Simulation summary

Compound	Method	Shortest C-Mo distance (adsorbate C, surface Mo) [Å]	Shortest O-Mo distance (adsorbate O, surface Mo) [Å]	Longest C-C bond length in the adsorbate [Å]	d_C–O of the adsorbed species [Å]
cyclic C(CC)CCH(O)CHCHCH adsorbed on the Mo(111) surface	rev-vdW-DF2	2.05	1.91	1.53	1.41